DFT results

* CaCu5-type LaCo5: PBE lattice constant a 5.036 Å, lattice constant c 3.957 Å, density 8.285 g/cm³, mean distance to the nearest neighbour 2.530 Å [experiment: a = 5.105, c = 3.966 Å, density 8.03 g/cm³ (approximate)]
* CoV2O3F6 (space group C2): PBE+U lattice constant a 23.30 Å, lattice constant b 5.286 Å, lattice constant c 5.388 Å, β of the conventional cell 101.9 °
* ZrWN2 (space group P-6): PBE lattice constant a 5.290 Å, lattice constant c 5.879 Å, density 10.60 g/cm³, mean distance to the nearest neighbour 2.108 Å, shortest distance from N to its first shell of neighbours 2.014 Å, longest distance from N to its first shell of neighbours 2.264 Å
* InGaAlN3 (space group P3m1), uniaxial strain ε = +2.4% along [0001]: PBEsol lattice constant a 3.243 Å, lattice constant c 8.276 Å, density 5.587 g/cm³, mean distance to the nearest neighbour 1.966 Å, shortest distance from Ga to its first shell of neighbours 1.977 Å, longest distance from Ga to its first shell of neighbours 1.988 Å
* NbSe2F (space group Amm2): PBEsol lattice constant a 4.112 Å, lattice constant b 9.919 Å, lattice constant c 10.44 Å, density 4.210 g/cm³, mean distance to the nearest neighbour 2.234 Å, shortest distance from Nb to another atom 1.881 Å
* Cd2Sc2InGaO8 (space group C2/m), under biaxial strain of -1% in the (010) plane: PBE lattice constant a 10.88 Å, lattice constant b 6.482 Å, lattice constant c 6.335 Å, density 5.642 g/cm³, mean distance to the nearest neighbour 2.099 Å, shortest distance from O to its first shell of neighbours 2.043 Å
* MnZnTe2 (space group R-3m), uniaxial strain ε = +0.8% along [0001]: PBEsol lattice constant a 3.879 Å, lattice constant c 20.40 Å, density 7.038 g/cm³, mean distance to the nearest neighbour 2.783 Å, shortest distance from Mn to its first shell of neighbours 2.753 Å, longest distance from Mn to its first shell of neighbours 2.753 Å
* InGaAl4N6 (space group Cm), under biaxial strain of -1.6% in the (100) plane: PBEsol lattice constant a 11.84 Å, lattice constant b 3.134 Å, lattice constant c 7.442 Å, density 4.677 g/cm³, mean distance to the nearest neighbour 1.904 Å, shortest distance from In to its first shell of neighbours 2.086 Å